| Formula | System | Method | Remark | Quadrupole coupling C_Q of ¹¹⁵In [MHz] | Field-gradient asymmetry η |
|---|---|---|---|---|---|
| low-density a-InGaZnO4 model with ρ = 5.24 g·cm⁻³ | In atom (bonded to 6 O at 2.11 to 2.44 Å), defect-free, quenched sample 4 | r²SCAN | such values missed their lab check, which had only other elements; a learned potential made the glass | 212 | 0.82 |